Calculations on the B-O pair (interstitial B and interstitial O) in Cu (Fm-3m) (108-site supercell, 3.86 Å apart, sharing 1 host neighbour, B beside 6 Cu, O beside 6 Cu) with r²SCAN (remark: not checked against measurements; the lone B has another site of nearly the same energy) yield a binding energy (positive if they attract) of 0.139 eV.